[optB88-vdW] NaMgAsO4 (I-4), at p = 20 GPa (remark: without LO-TO splitting): highest optical phonon frequency at Γ = 802 cm-1
[DFT-HSE06] Ga3B4P7 (I-4m2), at 1.5 GPa: volume = 15 Å3/atom
[DFT-HSE06] MoAlB4 (P6/mmm), uniaxial [1-100] strain of -2.4%: density of states within about 0.2 eV of the Fermi energy = 0.247 states/eV per atom, E_strain = 8.180 meV/atom, uniaxial stress (tension positive) = -13.45 GPa
[DFT-PBEsol] LiBiW2O8 (I-4) (remark: doubtful: two programs disagree under PBEsol): hole eff. mass (directional harmonic avg.) = 1.581 m0
[DFT-HSE06] CdZn4Se2Te3 (R3m), uniaxial [1-100] strain of -1%: volume = 28 Å3/atom
[DFT-r2SCAN] La3Zn2 (I4/mmm): bulk modulus B = 34 GPa
[HSE06+D3(BJ)] CuCdI3 (C2/m): bulk modulus B = 25 GPa
[Stillinger-Weber (force field)] Hg4Se3Te (R3m), -2.4% (11-20) biaxial strain (remark: without LO-TO splitting): highest optical phonon frequency at Γ = 217 cm-1
[rVV10] TaWSe3Te (P3m1), +1.5% biaxial strain in the (0001) plane: frequency of the lowest Γ-point optical mode (negative values denote imaginary frequencies) = 17.91 cm-1
[mBEEF] SbNO (Cc): theoretical bandgap = 1.7 eV
[r²SCAN+D3(BJ)-ATM] LuCuO2 (P63/mmc), -1.5% biaxial strain in the (10-10) plane: volume = 14 Å3/atom
[DFT-r2SCAN] TaNi5 (P-62m), uniaxial ε_[0001] = -4.5%, ε⊥ = 0: frequency of the lowest Γ-point optical mode (negative values denote imaginary frequencies) = 158.6 cm-1
[r²SCANh+SOC] Al2IClBr4 (P1): theoretical bandgap = 4.2 eV
[DFT-PBEsol] PNbO4 (Cmcm): frequency of the lowest Γ-point optical mode (negative values denote imaginary frequencies) = -138.7 cm-1, average high-frequency dielectric constant = 4.533, n_avg (long-wavelength limit, mean over directions) = 2.129
[DFT-PBEsol] ZrW3B4 (Pmm2): bulk resistivity at room temperature = 22 μΩ cm
[DFT-PBEsol] Ti4RuCu3 (P4mm): frequency of the lowest Γ-point optical mode (negative values denote imaginary frequencies) = 61.09 cm-1